sulvanite-type Cu3TaSe4 (space group P-43m), +2.4% uniaxial strain along [111] by r²SCAN+D3(BJ) -> V/N 22.3 Å^3/atom